optB88-vdW//rev-vdW-DF2 run on cyclo[CH(SiCl)CHCHCHCH]* -> cyclo[CH(Si)CHCHCHCH]* + Cl* on Si-terminated Mo₃Si(110) (remark: not checked against measurements) finished: surface reaction energy ΔE, each adsorbate in its own cell = 0.32 eV
HSE06 on r2SCAN geometries (VASP) run on elemental silicon [Fd-3m], Cu in an interstitial site at the intrinsic (111) stacking fault, charge +1 (remark: not checked against measurements) finished: minimum segregation energy over the fault sites (E_seg < 0 when bound) = 0.040 eV
RPBE on rescaled rev-vdW-DF2 geometries run on subsurface interstitial H under the Ru/Si-terminated CsCl-type RuSi(110) surface, the most weakly bound atom of an adsorbed layer of 9.6 H atoms/nm² (7 per cell), with the others left on the surface, most stable site 2.15 to 4.3 Å deep (remark: the same calculation in rev-vdW-DF2 missed its lab check on pure metals) finished: energy referenced to hydrogen adsorbed on the surface = 1.58 eV
PBEsol run on NaCl-type GaN with 4.17% Ca and 2.08% Ta substitution on the cation sublattice, stress-free, one quasi-random Ga45Ca2TaN48 cell (remark: not checked against measurements) finished: a-axis lattice parameter = 4.256 Å
r2SCAN+rVV10 run on (001)-oriented o-Hf₀.₅Zr₀.₅O₂ (Pca2_1) between two shorted LaNiO₃(001) electrodes terminated by NiO₂ planes, 8 cation planes thick, ordered alloy, cubic perovskite LaNiO3 strained to fit the film, abrupt single-domain model, polarization counted from cubic fluorite, planes counted from the interface that the polarization points away from (remark: not checked against measurements; the electrode is strained by up to 6.2%; an electrode reconstructed) finished: mean Bader charge per cation in cation plane 1 = 2.66 e, mean Bader charge per cation in cation plane 2 = 2.68 e, mean Bader charge per cation in cation plane 3 = 2.67 e, mean Bader charge per cation in cation plane 4 = 2.67 e, mean Bader charge per cation in cation plane 5 = 2.67 e, mean Bader charge per cation in cation plane 6 = 2.67 e
scalar-relativistic r2SCAN run on Se + Pb system (two neutral atoms in free space), lowest electronic state found, head-on collision, by centre-of-mass energy (remark: not checked against measurements) finished: minimum internuclear distance at a collision energy of 300 eV = 0.953 Å, minimum internuclear distance at a collision energy of 1000 eV = 0.707 Å, minimum internuclear distance at a collision energy of 3000 eV = 0.516 Å
RPBE run on the (102)[010] symmetric tilt grain boundary in C11b WSi2 (remark: not checked against measurements; a lower structure may exist) finished: work of separation (W_sep) = 2.56 J/m^2
ωB97M-V/SMD//B3LYP-D4 run on oxidation of SiH(SiH₃)₂-SiH₃ (a cluster analogue of silicon) at its Si-Si linkage by H₂O₂ plus HF in aqueous media, 3 further explicit waters, etchant at 1 mol/L, its parts already together, multistep oxidation (remark: this method missed its lab check) finished: E_elec(RC) rel. to isolated reactants = -19.2 kJ mol⁻¹, electronic energy change from the isolated reactants to the first TS (silicon–oxygen bond formation and 4 hydrogen transfers) = 62.1 kJ mol⁻¹, electronic energy of the intermediate relative to the separated reactants (with the bond whole) = 56.7 kJ/mol, electronic energy of the second transition state relative to the separated reactants (Si-O forms, Si-Si breaks, O-O breaks and 2 H transfers) = 75.7 kJ/mol, product complex (PC) electronic energy relative to infinitely separated reactants = -508.1 kJ mol⁻¹
ωB97M-V//ωB97X-D3(BJ) run on gaseous SiF(NH3)⁻, in loosely held pieces, anion of: amminefluorosilicon finished: ground-state multiplicity = 3
harmonic transition-state theory on optB88-vdW//rev-vdW-DF2 run on CH₂CHCH₂O* → CH₂CHCH₂* + O* on Ru(0001) (remark: the same calculation in rev-vdW-DF2 missed its lab check on barriers) finished: log₁₀ of the forward rate constant kf (s⁻¹) at 200 °C = 7.8, log₁₀ of the forward rate constant kf (s⁻¹) at 300 °C = 8.8, log₁₀ of the forward rate constant kf (s⁻¹) at 400 °C = 9.5, log10 kb (s⁻¹ per site, unit coverages) at 300 °C = -0.2
r2SCAN-D4//ωB97X-D3(BJ) run on the gas-phase oxidative addition Rh(Me-amd)(CO)2 + SiH4 → RhH(Me-amd)(SiH3)(CO)2, Me-amd: N,N'-dimethylacetamidinate (remark: the same calculation in ωB97M-V missed its lab check on transition metals' reaction enthalpies) finished: ΔH_rxn at 298 K = -12.3 kJ mol⁻¹
harmonic transition-state theory on rev-vdW-DF2 run on the reaction Ni(acac)2* → Ni(CH3C(O)CHC(CH2)O)(acac)* + H* on Ni(111), acac: acetylacetonate (remark: this method missed its lab check on barriers) finished: log₁₀ of the forward rate constant kf (s⁻¹) at 200 °C = 10.3, log₁₀ of the forward rate constant kf (s⁻¹) at 300 °C = 10.9, log₁₀ of the forward rate constant kf (s⁻¹) at 400 °C = 11.4, log10 kb (s⁻¹ per site, unit coverages) at 300 °C = 6.9, log10 of the reaction probability per gas-surface collision at 300 °C = 0.0
r2SCAN run on InGaZnO4 [P2/m], Al on Ga's site next to interstitial O, Ga and Zn ordered in rows, charge -2 (remark: such values missed their lab check, which had only other elements) finished: initial-state shift in Ga 2p core-electron binding energy (ΔCEBE) from its perfect-crystal value, for a single atom 1.9 Å from the defect center = -1.04 eV, initial-state shift in Zn 2p core-electron binding energy (ΔCEBE) from its perfect-crystal value, for a single atom 2.0 Å from the defect center = -0.91 eV, initial-state shift in Zn 2p core-electron binding energy (ΔCEBE) from its perfect-crystal value, for a single atom 2.1 Å from the defect center = -0.90 eV, initial-state shift in Zn 2p core-electron binding energy (ΔCEBE) from its perfect-crystal value, for a single atom 3.8 Å from the defect center = -0.91 eV, initial-state shift in Zn 2p core-electron binding energy (ΔCEBE) from its perfect-crystal value, for a single atom 4.0 Å from the defect center = -0.80 eV
HSE06 on r2SCAN geometries run on gallium(III) antimonide [F-43m], (111) intrinsic stacking fault, under 3% tensile strain along the plane's normal, counting the work against that constant stress (remark: not checked against measurements) finished: fault energy per unit area = 35.9 mJ/m²
LAK on r2SCAN geometries run on amorphous InZnO_x (In/Zn = 2/1), In atom (bonded to 6 O; 3.22 Å from the defect) at interstitial H (charge -1; as H on metal; nearest metals Zn at 1.7 Å, In at 2.0 Å, Zn at 2.7 Å, In at 2.8 Å and In at 3.2 Å) (remark: such values missed their lab check, which had only other elements; a learned potential made the glass; usually not the lowest form at this charge) finished: QCC C_Q for In-115 = -213 MHz
r2SCAN+rVV10 on rescaled rev-vdW-DF2 geometries run on Al replacing one Si atom at a depth of 3.1 Å in Ni-terminated δ-Ni₂Si(100), axes b < a < c (remark: the same calculation in rev-vdW-DF2 missed its lab check on pure metals; the clean slab may be magnetic) finished: Al_Si defect formation energy with chemical potentials from solid Al and solid Si = 0.29 eV
rev-vdW-DF2 run on Co/Si-terminated CoSi(100) with C in a subsurface interstitial position, 1.3 C atoms/nm², most stable site up to 2.15 Å deep (remark: this method missed its lab check on pure metals; the clean slab may be magnetic) finished: absorption energy E_abs (C from gaseous CH₄ minus 2 H₂, negative values exothermic) = 3.20 eV
rev-vdW-DF2 with HSE06 band edges run on wurtzite cadmium(II) selenide, Zr_Cd, with the pure elements as reservoirs (remark: not checked against measurements) finished: ΔHf (EF = E_VBM + Eg/2) = -1.38 eV, q minimizing the formation energy E_f(q) at EF = Eg/2 above the VBM = 2 e
PBEsol on HSE06 geometries run on HfO₂/GaN(0001) interface, model's 60 Ga atoms bonded to four N in the GaN in a stack (remark: atoms' shifts narrowly missed their lab check; one small model of the interface) finished: avg. initial-state Ga 2p CLS vs. mean BE in the GaN interior = 0.00 eV, initial-state Ga 2p XPS shift (minimum, referenced to the average peak position inside the GaN) = -0.18 eV, maximum initial-state Ga 2p binding energy shift relative to the average line inside the GaN = 0.22 eV
RPBE-D3//r2SCAN+rVV10 run on imidazole adsorbed on hydroxylated monoclinic ZrO2(-111), with 4.5 bridging OH per nm², coverage 0.75 per nm², intact (remark: not checked against measurements) finished: adsorption energy, defined as E(adsorbate/surface) − E(surface) − E(free adsorbate) = -1.11 eV
rev-vdW-DF2//r2SCAN+rVV10 run on bare (110) face of tungsten, inhibitor layer of imidazole (bound by imidazole → C3H3N2* + ½ H2), 1.48 nm² cell (remark: r2SCAN+rVV10 missed its lab check on layers' densities and losses) finished: reaction energy per newly adsorbed molecule as the surface density rises from 0 to 0.7 molecules/nm² = -2.13 eV, reaction energy per newly adsorbed molecule as the surface density rises from 0.7 to 1.3 molecules/nm² = -2.10 eV, reaction energy per newly adsorbed molecule as the surface density rises from 1.3 to 2 molecules/nm² = -2.05 eV, reaction energy per newly adsorbed molecule as the surface density rises from 2 to 2.7 molecules/nm² = -2.06 eV, reaction energy per newly adsorbed molecule as the surface density rises from 2.7 to 3.4 molecules/nm² = -1.80 eV, reaction energy per newly adsorbed molecule as the surface density rises from 3.4 to 4 molecules/nm² = -1.66 eV
rev-vdW-DF2//r2SCAN+rVV10 run on amorphous Al₂O₃ surface bearing 7.2 OH groups per nm², reaction Hf(NEtMe)4 → Hf(NEtMe)3* + NEtMe* (Hf(NEtMe)4 = tetrakis(ethylmethylamido)hafnium), 2.22 nm² cell (remark: r2SCAN+rVV10 missed its lab check on barriers; one patch of a glass that a learned potential made; the slab has a lower form) finished: ETS − E(separated reactants) = -0.49 eV
B2GP-PLYP-D3(BJ)//ωB97X-D3(BJ) run on gaseous Mg(NH2)(OtBu), name: amido(tert-butoxo)magnesium (remark: not checked against measurements) finished: ionisation energy (vertical) = 8.82 eV, adiabatic ionization energy (rearranged cation) = 8.56 eV, EA_adiab = 0.28 eV, VDE of the anion = 1.07 eV
r2SCAN with HSE06 band edges run on rutile SnO2 [P42/mnm], K on Sn's site (remark: a further charge may be stable) finished: highest stable charge state = -1 e, lowest stable defect charge state = -3 e